Calculated properties

We ran MACE-MPA-0 (machine-learned potential) on Mo2RuCo in #123 (remark: without LO-TO splitting) and found that its highest optical phonon frequency at Γ is 182 1/cm.
We ran MACE-MPA-0 (machine-learned potential) on Fe3Tl2B2 in #65 (remark: without LO-TO splitting) and found that its highest optical phonon frequency at Γ is 817 1/cm.
When Ca2Cu3As in #166 is calculated with PET-OMat-S (machine-learned potential) (remark: without LO-TO splitting), the highest optical phonon frequency at Γ is 210 1/cm.
When Fe3Co3Ni in Fmm2 is calculated with MACE-MPA-0 (machine-learned potential) (remark: without LO-TO splitting), the highest optical phonon frequency at Γ is 270 1/cm.
We ran GFN1-xTB (tight binding) on NbRh7 in #225 (remark: without LO-TO splitting) and found that its highest optical phonon frequency at Γ is 220 1/cm.
We ran SevenNet-l3i5 (machine-learned potential) on VCoSi in #166 (remark: without LO-TO splitting) and found that its highest optical phonon frequency at Γ is 355 1/cm.
When Zr2Se5S in Pm is calculated with GFN1-xTB (tight binding) (remark: without LO-TO splitting), the highest optical phonon frequency at Γ is 361 1/cm.
When MgSn2Br6 in C2/m is calculated with rev-vdW-DF2 (remark: without LO-TO splitting), the highest optical phonon frequency at Γ is 271 1/cm.
We ran PET-OMat-S (machine-learned potential) on NiTe5 in #65 (remark: without LO-TO splitting) and found that its highest optical phonon frequency at Γ is 215 1/cm.
When K2HfPoO6 in Fm-3m is calculated with PET-MAD-S 1.6 (machine-learned potential) (remark: without LO-TO splitting), the highest optical phonon frequency at Γ is 831 1/cm.
We ran PET-OMAD-S (machine-learned potential) on SnGeS2 in #166 (remark: without LO-TO splitting) and found that its highest optical phonon frequency at Γ is 234 1/cm.
We ran MACE-MPA-0 (machine-learned potential) on IrNi5CuAu in #71 (remark: without LO-TO splitting) and found that its highest optical phonon frequency at Γ is 265 1/cm.
We ran r²SCAN on CsRbOsCl4Br2 in #119 (remark: without LO-TO splitting) and found that its highest optical phonon frequency at Γ is 332 1/cm.
We ran r²SCAN on B2 TiRu in #221 (remark: without LO-TO splitting) and found that its highest optical phonon frequency at Γ is 230 1/cm.
When Ru6Al2GaB6 in C2/m is calculated with SevenNet-0 (machine-learned potential) (remark: doubtful: it relaxed to a cell whose proportions differ from the given one's by over 8%; without LO-TO splitting), the highest optical phonon frequency at Γ is 580 1/cm.
When Zn2CdSe3 in Cmc21 is calculated with PBEsol (remark: without LO-TO splitting), the highest optical phonon frequency at Γ is 220 1/cm.